| crystal | space group | case | functional | theoretical band gap [eV] |
|---|---|---|---|---|
| KBaHgSb | F-43m | (110) surface, 14.4 Å film | DFT (PBEsol) | 0.7 |
| HgAs₂ | I4₁22, #98 | - | DFT (r2SCAN) | 0.0 |